hexagonal Co₂Al₅ in #194, dilute Te dopant by r²SCAN (remark: it replaces Al) => enthalpy of solution at saturation 3.01 eV, ΔV on adding the solute 9.6 Å³ per solute atom